Simulation summary

1. SiCl4 adsorbed on Si-terminated Mo3Si(110) precovered with 3.0 CO per nm², 1.35 nm² cell: rev-vdW-DF2 longest intra-adsorbate Cl-Si bond length 2.06 Å